Computed values

Crystal, Symmetry, Theory, Remark, Formation energy per atom [eV per atom]
GaTlTe2, "P4/mmm, no. 123", r2SCAN, doubtful: it includes the strain energy of another functional's geometry, 0.00